Simulation summary

Formula & Symmetry & Functional & Calculated minimum direct band gap [eV] \\
\hline
ordered Sc0.5Al0.5N & P4/mmm, #123 & HSE & 1.845 \\
cristobalite-type aluminium orthophosphate & I-4, #82 & HSE & 7.440 \\